Computed values

According to DFT-r2SCAN, CoPrSb2 (P4/nmm) has a maximum atomic-sphere spin moment excluding 4f moments of 1.41 μB.
At the DFT-r2SCAN level, Al12GaZn3 (P4/mmm) shows a nearest-neighbour Zn–Al distance of 2.79 Å, a shortest Al–Al distance of 2.80 Å and a nearest-neighbour Ga–Al distance of 2.81 Å.
At the DFT-r2SCAN level, CrNi5As (P4/mmm) shows a ρλ product along the least favorable axis of 14.3 ×10⁻¹⁶ Ω m² and a spin polarisation of the current of 29 %.
At the DFT-r2SCAN level, LaScAl (P4/nmm) shows a volume-specific absorption cross-section σ_abs/V of a small sphere in H₂O (400–700 nm) of 18 μm²/μm³ and a volume-specific absorption cross-section σ_abs/V of a small sphere in H₂O (700–1350 nm) of 5.0 μm²/μm³.